Computed values

Formula & Symmetry & Case & Theory & Bader charge of Hf (one atom 1.8 Å from the defect's centre) [e] & Bader charge of O (one atom 2.4 Å from the defect's centre) [e] & Bader charge of Hf (one atom 2.5 Å from the defect's centre) [e] & Bader charge of O (one atom 2.6 Å from the defect's centre) [e] & Bader charge of Hf (one atom 2.6 Å from the defect's centre) [e] & Bader charge of O (one atom 2.7 Å from the defect's centre) [e] \\
\hline
monoclinic HfO2 & P21/c & F on O's site next to interstitial H, charge 0, on the O site with 3 Hf at 2.04 to 2.14 Å & DFT (r2SCAN) & 2.60 & -1.35 & 2.65 & -1.28 & 2.65 & -1.29 \\